[PBEsol+DMFT] Hf2TiCrN4 in Imma, ordered, space group Imma, 46% unlike pairs: maximum long-time d-shell magnetic moment in the paramagnetic phase = 1.567 μ_B, maximum equal-time d-shell moment = 2.257 μ_B, quasiparticle mass renormalization = 3.027
[optB88-vdW] PtO2, sheet, on the lattice of SnO2: ionization energy = 7.4 eV
[PET-OMat-S (machine-learned potential)] Ir7Ni in Fm-3m: lowest ω_opt(Γ) (< 0 if imaginary) = 83.07 1/cm
[hybrid DFT (HSE06)] TaTiSi4 in P2/c, under biaxial strain of -0.75% in the (100) plane: N(E) within ~0.4 eV of EF = 0.219 states/eV per atom, strain energy per atom = 1.945 meV atom⁻¹, average of the two in-plane principal stresses (tension taken as positive) = -3.045 GPa